| Compound | Space group | Functional | ΔE_f [eV/atom] |
|---|---|---|---|
| Zn2Mn3 | No. 139 | DFT (r2SCAN) | -0.10 |